Calculated properties

r2SCAN+D3(BJ) run on ZrSnSe4 (space group Pmn2_1), isolated sheet, number of layers: 3 finished: mean distance to the nearest neighbour = 2.687 Å, height between the outermost atoms = 15.68 Å, mean spacing of the layers = 6.261 Å
DFT-r2SCAN run on BaHfAs2 (space group P63/mmc), (11-20) surface, 4.0 Å film finished: mean distance to the nearest neighbour = 2.771 Å, distance between the film's outermost nuclei = 2.605 Å, shortest distance between two atoms = 2.604 Å
DFT-r2SCAN run on ordered Ba0.5Ca0.5CuSi(11-20) surface (space group P-3m1), thickness t = 6.1 Å finished: mean distance to the nearest neighbour = 2.569 Å, distance between the film's outermost nuclei = 4.520 Å, shortest distance between two atoms = 2.247 Å
DFT-r2SCAN run on V2W(10-10) surface (space group P6_3/mmc), thickness t = 4.2 Å finished: mean distance to the nearest neighbour = 2.463 Å, distance between the film's outermost nuclei = 2.812 Å, shortest distance between two atoms = 2.315 Å